DFT results

* Hf3Ni4Sb4 (hafnium nickel antimonide) in I-42m, (0 0 1) facet, terminated by half a plane of Ni, with HfSb2 beneath, from the bulk band edges: DFT (r2SCAN) electron affinity 3.95 eV
* MoS2 (molybdenum sulfide) in P63/mmc, substitutional neodymium on the molybdenum site: r2SCAN+rVV10 with HSE06 band edges (remark: further charges may be stable; The perfect crystal gains by a distortion that a defect or a carrier set off in another calculation, so it is probably unstable at 0 K, and these numbers are for the undistorted form; 4f levels left out) transition level above valence band (0/-1) 0.49 eV, transition level below conduction band (0/-1) 1.25 eV
* VWO4 in Cmmm: DFT (r2SCAN) nearest neighbours (W–O) 1.91 Å, nearest neighbours (V–O) 1.99 Å
* BaSi2O4(OH)2·2H2O (1 0 0) in P21/c, H-terminated, with half a plane of O2H2 and OH beneath, from the bulk band edges: DFT (r2SCAN) electron affinity 1.03 eV
* 4H-SiC in P63mc, complex of substitutional oxygen on the carbon site and substitutional gallium on the silicon site: hybrid DFT (HSE06) (remark: shallow levels aren't counted) highest stable charge 1 e, lowest stable charge -1 e
* Mn2CoAl intermetallic in F-43m, neutral manganese-site vacancy, 4a site (0, 0, 0), Mn-rich conditions: DFT (r2SCAN) formation energy 0.88 eV
* Sr4Fe3RuO12 (strontium iron ruthenium oxide) in P4/mmm, (0 0 1) facet, FeRuO4-terminated, with Sr2O2 beneath: DFT (r2SCAN) work function 5.34 eV
* La3Pt2Si2N3 in I4/mmm, (112) surface, ending in Si over LaN: DFT (r2SCAN) tensile surface stress averaged over directions 2.1 N/m
* Sr2MoO4 (strontium molybdenum oxide) in Pbca, (0 1 0) facet, O-terminated, with Sr beneath, from the bulk band edges: r2SCAN+U electron affinity 1.20 eV
* Ag2MgTiSe4 (silver magnesium titanium selenide) in I-4, (0 0 1) facet, terminated by half a plane of AgMg, with 2 Se beneath, from the bulk band edges: hybrid DFT (HSE06) ionization energy 6.93 eV
* Cr3B4 in Immm, (011) surface, ending in Cr over Cr and B: DFT (r2SCAN) work function 4.15 eV; vs measured: Cr3B4 (Immm): work function 3.12 eV (extrapolated to 0 K from linear high-temperature dependence)
* ZnIn4P4S (11-20) in R3m, ZnIn4P4S-terminated, with ZnIn4P4S beneath, from the bulk band edges: r2SCAN+rVV10 ionization energy 5.26 eV